Calculated properties

Formula; Symmetry; Method; Remark; Maximum zone-center phonon frequency (no LO-TO splitting) [cm⁻¹]
TiMoCo5Pt; Pmm2, #25; PET-OMat-S (machine-learned potential); without LO-TO splitting; 259